Calculated properties

With binary-encounter-Bethe (BEB) theory on Hartree-Fock orbitals with an ωB97M-V threshold, we obtain for gaseous RhF6 (name: rhodium hexafluoride) (remark: not checked against measurements; its ionization threshold is unsure) a total electron impact ionisation cross-section at 20 eV of 0.597 Å².

With binary-encounter-Bethe (BEB) theory on G0W0 levels//ωB97X-D3(BJ), we obtain for gaseous [TaF5]2 (name: tantalum pentafluoride dimer) (remark: not checked against measurements) a total electron impact ionisation cross-section at 20 eV of 1.97 Å², a total electron impact ionisation cross-section at 30 eV of 7.54 Å², a total electron impact ionisation cross-section at 50 eV of 13.7 Å², a total electron impact ionisation cross-section at 70 eV of 16.6 Å², a total electron impact ionisation cross-section at 100 eV of 18.1 Å² and a total electron impact ionisation cross-section at 200 eV of 17.0 Å².